Simulation summary

## Mo4Se6TeS (space group P1)
HISS results
remark: doubtful: it includes the strain energy of another functional's geometry
mixing enthalpy with respect to P-1 Mo2Se3Te and P-1 Mo2Se3S: -1.382 meV/atom